Computed values

We ran DFT-r2SCAN on triclinic Al3 Ba3 N5 (space group No. 2) and found that its nearest neighbours (Al–N) is 1.89 Å and its nearest neighbours (Ba–N) is 2.63 Å.
We ran DFT-r2SCAN on the 121Sb Mössbauer spectrum of Ti10PdSb5 (space group I422) and found that its mean isomer shift against InSb is 2.37 mm/s.